Relaxed structures from a DFT study of Zn on Hf's site near the interface of amorphous HfO2 on amorphous InGa3Zn2O8

They can include metastable forms and reference structures, such as a clean host or a free molecule. Learned potentials proposed many of the starting structures, and made any amorphous part.

A periodic cell (Ga60Hf79In20O320Zn41), relaxed in HSE06:
520
Lattice="11 11 0 -11 11 0 0 0 25.96" pbc="T T T"
O 8.95 9.318 -0.001
O 8.033 12.078 0.019
Ga 0.709 16.08 0.098
Ga 0.772 4.745 0.194
O 5.141 14.556 0.245
O 6.105 8.628 0.252
Ga -9.331 9.434 0.355
O 0.573 12.399 0.39
O 0.46 1.286 0.452
Ga 1.76 9.285 0.582
O 4.46 5.703 0.707
O 4.141 10.996 0.685
O -6.494 11.058 0.653
O 4.282 17.091 0.726
O 0.503 7.963 0.822
O -7.679 8.623 0.835
O -0.869 17.101 0.842
O -0.8 5.762 0.949
O 3.407 8.418 0.923
O 0.205 19.335 0.937
Zn 4.615 12.887 1.037
Zn -6.241 12.954 1.047
In -1.348 2.308 1.083
In -1.295 13.5 1.107
O -3.29 10.012 1.3
O -3.896 5.826 1.564
O 1.666 16.625 1.611
O 1.752 5.437 1.688
Zn -3.964 7.935 1.701
Zn 7.231 11.748 1.728
Zn -3.746 11.874 1.704
O -3.882 16.875 1.708
Zn 5.407 15.855 1.815
Zn 6.899 7.909 1.931
In -1.262 9.818 1.877
In -1.134 20.739 1.943
Ga 4.566 9.673 1.972
O 1.03 10.339 1.957
O -9.906 10.395 1.961
Ga -6.555 9.825 2.061
Ga 1.334 12.303 2.144
Zn -5.338 15.572 2.07
Ga -9.673 12.275 2.163
O -7.914 12.999 2.175
O 3.022 13.081 2.207
O -4.774 13.652 2.156
Ga 0.357 17.87 2.211
Ga 0.46 6.729 2.285
O -2.026 7.758 2.271
O 0.435 2.977 2.405
O -2.399 3.629 2.364
Ga -2.189 5.542 2.441
In 3.393 6.669 2.449
O 0.501 14.037 2.428
In 3.303 17.911 2.447
O 6.402 10.145 2.513
O 9.18 11.684 2.498
O -1.661 11.905 2.467
O -2.255 18.967 2.528
O -2.138 14.777 2.578
Zn 2.468 14.915 2.634
Ga -2.219 16.654 2.579
Zn 2.564 3.798 2.695
O 5.866 12.798 2.662
O -5.844 8.11 2.804
O 5.088 7.87 2.944
O -5.245 11.094 3.009
O 1.705 7.855 3.119
O 1.585 18.88 3.159
O 4.104 15.957 3.269
O 4.181 4.821 3.373
O 3.54 10.258 3.419
Zn 7.182 13.983 3.437
O -0.489 5.709 3.517
O -7.663 10.164 3.504
O -0.53 16.855 3.492
Ga 1.716 9.695 3.683
Zn -6.968 12.008 3.715
Zn 4.141 12.182 3.71
Zn -3.459 13.861 3.653
Ga -9.513 9.692 3.752
Ga 0.116 4.013 3.915
Ga 0.048 15.125 3.874
O -0.933 9.662 4.005
O 1.161 11.689 4.067
O -9.918 11.759 4.112
O -0.699 20.616 4.082
O -2.906 6.031 4.176
Ga 6.701 10.435 4.311
In -2.073 7.94 4.444
O -2.901 17.04 4.358
Ga -4.28 10.659 4.477
In -0.946 11.779 4.49
O 1.78 15.411 4.519
O 1.842 4.168 4.559
In 9.981 11.756 4.596
In -2.063 18.974 4.62
Ga -5.634 7.881 4.666
O -3.991 8.884 4.665
Ga 5.332 7.703 4.761
O 3.455 17.934 4.845
O 3.33 6.741 4.899
O 6.936 8.735 4.947
O -2.998 11.972 4.949
O -0.779 13.967 5.043
O 6.506 14.623 5.037
O -0.847 2.942 5.057
O 7.966 11.539 5.131
O -4.404 14.509 5.146
Ga 3.402 16.059 5.098
Ga 3.413 4.915 5.184
O 3.562 13.165 5.237
O -7.341 12.967 5.271
Ga -3.806 5.209 5.512
O 1.599 9.252 5.506
O 5.492 11.215 5.487
Ga -3.832 16.144 5.617
O 1.613 20.332 5.616
O -5.104 6.472 5.69
O 5.764 6.285 5.808
O -5.142 11.248 5.993
In -9.116 12.243 6.028
In 1.851 12.337 5.979
Ga 2.626 7.891 6.101
Ga 2.744 19.034 6.13
Zn -5.944 13.838 6.213
Zn 5.047 13.929 6.152
O 4.424 8.563 6.311
O -6.453 8.695 6.341
O -1.325 7.904 6.393
O -0.202 11.34 6.532
O -1.283 18.911 6.524
O -0.168 0.373 6.633
Zn -0.047 9.342 6.557
Zn 0.007 20.354 6.723
Ga -0.497 3.449 6.801
Ga 4.566 10.323 6.801
Ga 7.079 11.607 6.812
Ga -3.549 12.097 6.774
Ga -0.599 14.405 6.811
O 4.042 15.577 6.791
O 4.003 4.428 6.873
Ga -6.266 10.372 7.117
O -3.03 5.17 7.205
O -0.408 5.222 7.184
O 1.141 2.733 7.278
O 2.959 11.031 7.303
O 1.009 13.664 7.331
O -3.031 16.142 7.3
O -0.452 16.153 7.277
Zn -5.344 7.253 7.39
Zn 5.635 7.27 7.426
O -7.961 11.03 7.413
O 6.336 13.187 7.457
Ga -1.849 6.592 7.566
O -4.678 13.294 7.614
O -1.923 13.308 7.593
Ga -1.85 17.566 7.641
O 1.976 7.424 7.732
O 2.062 18.398 7.707
O -1.72 2.485 7.775
O -2.688 10.743 7.782
O 8.4 10.739 7.872
O 5.969 10.428 7.989
O -3.601 7.625 8.233
O 7.399 7.589 8.242
Ga -1.075 11.614 8.193
Ga 9.892 11.772 8.226
Zn 0.918 5.857 8.317
Zn 0.939 16.881 8.277
In -3.309 3.558 8.607
O 0.39 9.818 8.617
O -5.212 10.375 8.605
In -3.322 14.585 8.714
Ga 4.201 15.704 8.715
O 0.464 20.752 8.688
Ga 4.198 4.64 8.779
Ga -3.55 9.396 8.847
Ga 7.517 9.366 8.802
Ga 2.193 10.347 8.842
O -6.447 6.67 8.882
O 4.528 6.651 8.894
Ga -8.782 10.342 8.916
Zn 1.783 2.64 9.017
Zn 1.767 13.673 9.017
Zn 5.415 12.629 9.096
O 3.769 13.903 9.116
O -0.803 6.877 9.195
Zn -5.504 12.482 9.203
O -7.218 13.845 9.192
O -0.786 17.862 9.237
Ga 2.847 7.391 9.423
O 6.028 15.628 9.448
Ga 2.858 18.391 9.444
O 3.489 9.194 9.501
O 2.371 5.453 9.605
O -7.533 9.172 9.6
O -5 15.634 9.556
O 2.387 16.454 9.593
O 1.948 11.775 9.935
Ga -0.266 8.68 9.966
O -9.04 11.781 9.99
O -1.087 11.987 10.025
Ga -0.243 19.668 10.026
O -2.038 9.306 10.115
O 8.976 9.269 10.143
O 9.89 11.976 10.093
O -3.82 13.053 10.136
O 7.124 13.065 10.078
In -4.655 6.622 10.152
In 6.324 6.638 10.152
O 6.4 8.941 10.35
O -2.15 4.156 10.454
O -4.562 8.822 10.488
O -2.129 15.157 10.472
O 1.363 7.865 10.577
O 4.768 11.637 10.566
O 1.361 18.797 10.621
Ga -1.448 5.858 10.669
Ga 4.796 9.843 10.728
Ga -6.129 9.853 10.703
Ga -1.45 16.869 10.711
O 1.113 3.149 10.752
O -6.147 11.669 10.799
O 1.16 14.142 10.775
Ga -2.668 11.932 11.02
Ga 8.263 11.948 11.002
Zn -10.513 11.446 11.147
Zn 0.489 11.436 11.112
O -2.852 6.848 11.167
In -7.645 12.99 11.196
In 3.321 12.983 11.168
O -2.883 17.861 11.157
Ga 1.851 4.793 11.411
Ga 1.872 15.812 11.406
Ga 7.929 8.834 11.645
Zn -3.72 14.47 11.608
Zn 7.267 14.496 11.561
O 3.556 4.026 11.691
O -0.014 5.346 11.679
Ga -3.029 8.795 11.669
O 3.56 14.997 11.693
O -0.01 16.316 11.703
O 0.112 9.607 11.843
O -5.863 6.634 11.856
O 5.126 6.702 11.855
O 0.142 20.6 11.866
In -0.714 3.132 12.002
In -0.678 14.145 12.05
O -3.272 10.68 12.211
O 7.627 10.7 12.189
O -6.479 9.338 12.414
O 4.535 9.364 12.429
Ga 4.745 5.083 12.509
Ga 1.156 8.056 12.479
O -2.585 13.089 12.516
O 8.376 13.095 12.494
Ga 4.752 16.033 12.537
Ga 1.177 19.035 12.504
O 2.128 6.361 12.809
O 0.056 12.29 12.813
O 2.136 17.31 12.828
O 0.056 1.314 12.852
O -8.114 11.966 12.944
O 2.903 11.968 12.922
O -4.767 15.134 12.982
O 6.241 15.083 12.999
Zn -5.274 8.027 13.179
Zn 5.728 8.038 13.225
O 1.344 3.784 13.305
O 7.622 8.264 13.335
O -0.383 7.433 13.403
O -3.375 8.245 13.361
O 1.309 14.721 13.358
O -0.374 18.406 13.411
Zn -0.56 10.418 13.472
Zn -0.535 21.411 13.485
Zn -7.528 10.219 13.66
Zn 3.46 10.223 13.669
O -1.237 4.182 13.798
Hf 0.271 5.547 13.85
O -1.265 15.207 13.813
Hf 0.286 16.524 13.884
Hf 1.645 2.018 14.064
O 2.123 8.641 14.06
Hf -3.531 11.791 14.09
Hf 7.454 11.799 14.095
Hf 1.621 12.941 14.103
O 2.149 19.611 14.069
O 4.322 5.283 14.355
O 4.323 16.237 14.379
Zn -2.04 7.5 14.527
Zn -2.04 18.51 14.505
Hf 3.193 6.953 14.71
O -2.02 10.678 14.734
O 8.967 10.683 14.703
O -5.198 13.031 14.702
O 5.779 13.022 14.75
Hf 3.221 17.932 14.715
O -6.023 7.923 14.974
O 4.943 7.959 14.989
Hf -5.271 15.024 15.042
O -10.45 10.704 15.102
O 0.582 10.8 15.066
Hf 5.745 15.008 15.076
O 1.683 5.698 15.348
O -4.836 10.61 15.28
O 6.159 10.616 15.3
O -2.472 13.127 15.335
O 8.542 13.125 15.327
O 1.698 16.698 15.382
O 3.081 13.444 15.512
O -7.863 13.519 15.454
O -3.655 5.03 15.624
O -0.903 5.95 15.596
O -7.673 10.603 15.575
O 3.33 10.581 15.561
O -3.671 16.05 15.597
O -0.896 16.946 15.623
O 0.524 2.137 15.743
Hf -1.832 4.084 15.789
O 0.454 13.191 15.756
Hf -1.854 15.097 15.802
Hf 10.009 11.831 16.095
Hf -1.012 11.853 16.111
Hf -6.338 12.003 16.092
Hf 4.637 11.982 16.135
O -3 18.953 16.125
O -2.986 7.924 16.154
Hf -9.376 9.444 16.217
Hf 1.59 9.466 16.195
Hf -4.789 8.841 16.431
Hf 6.188 8.86 16.466
O 2.73 7.692 16.611
O 2.805 18.696 16.604
O 0.022 8.106 16.723
O 0.054 19.084 16.75
O 0 4.095 17.008
O -5.562 14.936 17.043
Hf 1.9 3.024 17.104
Hf 0.694 6.194 17.065
O 5.436 14.924 17.08
O -0.028 15.109 17.064
Hf 0.706 17.168 17.101
Hf 1.849 13.971 17.16
O -0.842 10.382 17.506
O 10.123 10.359 17.487
O -5.437 7.102 17.552
O 5.524 7.16 17.556
O -5.028 12.173 17.613
O -2.484 4.234 17.711
O 5.934 12.167 17.66
O -2.537 15.259 17.711
Hf -1.838 19.488 17.728
Hf -4.086 5.523 17.844
Hf -1.834 8.494 17.764
O -7.464 12.883 17.841
Hf -4.137 16.585 17.821
O -1.411 1.792 17.869
O -3.476 9.692 17.919
O 2.188 10.108 17.922
O -1.453 12.832 17.885
O 3.498 12.874 17.915
O 2.197 4.851 17.984
O -6.005 9.607 17.958
O 4.974 9.67 17.984
O 7.514 9.68 17.953
O -8.899 10.082 18
O 2.191 15.791 18.031
Hf -7.186 7.942 18.438
O 1.127 1.835 18.531
Hf 3.696 8.064 18.463
O 1.052 12.771 18.568
O -2.708 17.835 18.646
O -2.729 6.821 18.68
Hf -5.701 13.815 18.806
Hf 5.271 13.789 18.847
Hf -0.846 3.6 18.89
O -0.21 5.751 18.893
Hf -0.928 14.65 18.912
O -0.21 16.756 18.945
O 1.743 18.408 18.922
O 1.68 7.526 19.013
Hf -4.561 10.925 19.229
Hf 6.416 10.902 19.28
Hf -0.892 11.432 19.253
Hf 10.052 11.354 19.268
Hf -8.348 11.591 19.29
Hf 2.666 11.511 19.357
O -4.86 15.706 19.447
O 6.263 15.596 19.497
O 3.846 6.411 19.644
O -0.85 8.43 19.571
O -0.822 19.489 19.567
O 3.905 17.3 19.673
O 6.924 13.018 19.81
O -4.078 13.062 19.81
Hf 1.782 5.615 19.915
O -6.384 11.91 19.932
O 4.605 11.949 20.03
Hf 1.801 16.572 19.954
O -7.667 9.218 20.107
O 3.261 9.405 20.137
O -2.592 10.795 20.127
O -2.064 4.497 20.246
O 8.393 10.742 20.198
O -10.249 10.754 20.235
O 0.798 10.787 20.192
O -2.138 15.541 20.24
O 0.76 3.897 20.331
Hf 1.093 19.731 20.346
O -1.041 2.037 20.375
Hf -1.519 6.492 20.442
O -6.814 14.46 20.411
O 0.74 14.898 20.362
Hf -1.539 17.543 20.438
Hf 0.984 8.771 20.549
O -1.124 13.087 20.464
O 4.225 14.48 20.511
O -4.802 9.792 20.988
O 6.119 9.793 21.01
O -8.633 12.621 21.101
Hf 4.708 5.346 21.2
O 2.337 12.668 21.167
Hf 7.517 14.389 21.153
O -3.038 18.706 21.237
O 0.412 6.783 21.27
O -2.91 7.697 21.341
Hf -3.425 14.316 21.256
Hf 4.691 16.359 21.327
O 0.465 17.876 21.251
Hf 0.549 2.259 21.571
Hf 0.516 13.305 21.599
O 2.646 5.62 21.746
Hf -2.789 9.639 21.834
O 2.662 16.728 21.811
Hf -6.558 9.148 21.857
Hf 4.357 9.085 21.915
Hf 8.107 9.623 21.918
O -4.399 4.978 22.034
O 5.227 7.202 22.005
O -0.653 9.492 21.963
Hf -6.811 13.09 22.005
O -4.391 15.95 21.987
O -5.728 7.256 22.059
Hf 4.162 13.05 22.064
O 2.257 8.44 22.204
O 2.117 19.717 22.21
O -0.714 20.416 22.248
O -1.893 16.752 22.373
O -1.866 5.712 22.456
O -6.746 11.062 22.491
O -4.799 13.231 22.494
O 6.195 13.22 22.477
O 4.122 11.013 22.572
O -2.225 2.802 22.682
O -2.344 13.916 22.926
O -6.764 15.06 22.9
Hf -3.787 17.703 22.882
Hf -3.735 6.704 22.983
O 4.207 14.978 23.018
Hf 1.588 6.747 23.092
Hf 1.617 17.932 23.126
O 0.519 0.917 23.171
O 0.48 3.44 23.163
O 0.387 14.542 23.15
O -1.423 19.569 23.192
Zn -10.025 10.073 23.348
O 0.447 11.984 23.293
O 8.13 11.047 23.428
O -3.706 8.723 23.522
O 6.952 8.724 23.494
O -2.231 10.763 23.515
Hf -1.335 4.309 23.804
Hf -0.25 10.14 23.807
Hf -1.412 15.524 23.867
O 0.258 8.134 23.973
O -6.779 9.08 23.995
O -7.754 12.852 23.973
O 4.229 8.963 24.068
Hf 7.395 12.85 24.053
O 3.102 12.791 24.154
O 3.068 6.365 24.44
Hf -3.89 13.296 24.389
O 0.204 17.001 24.379
O 3.106 17.469 24.357
O 0.274 5.739 24.534
O -5.25 6.023 24.523
O 5.8 6.06 24.488
O 0.894 19.475 24.531
Hf 3.79 10.904 24.603
Hf -6.899 11.04 24.555
O -4.816 11.377 24.591
O -2.529 17.592 24.621
Hf 1.255 2 24.71
O -2.549 6.426 24.745
O 5.863 11.465 24.736
Hf 1.188 13.328 24.71
Hf 4.045 4.444 24.814
O -3.017 3.666 24.872
Hf 4.036 15.635 24.873
Hf 7.261 9.958 25.026
O 1.792 10.217 24.97
O -8.884 10.775 25.084
O -3.011 15.012 25.051
Hf -3.431 10.018 25.154
Hf -0.919 18.719 25.218
Hf 4.597 7.452 25.34
Hf -6.384 7.608 25.333
Hf -0.867 7.299 25.415
O -5.602 14.034 25.413
O 2.182 15.024 25.42
O -0.414 3.404 25.51
O 2.262 3.745 25.511
O -1.369 9.394 25.54
O -0.405 14.645 25.556
Zn -3.825 5.193 25.703
Zn -3.765 16.592 25.797
O -4.728 8.504 25.934
O -2.796 12.376 25.888
